r2SCAN+U predicts that MnFeCr2O8 (space group Pmma) has an enthalpy of formation of -1.8 eV/atom.

r²SCAN predicts that ReB4 (space group P63/mmc) has an enthalpy of formation of -0.2 eV/atom.